Simulation summary

[HSE06] YAl4N5(100) surface [C2/m, no. 12], thickness t = 4.3 Å: calculated energy gap = 0.00 eV
[vdW-DF2] Cu2Sb-type MnAlGe(100) surface [P4/nmm, no. 129], thickness t = 9.7 Å (remark: doubtful: it includes the strain energy of another functional's geometry): surface energy per unit area = 0.91 J/m^2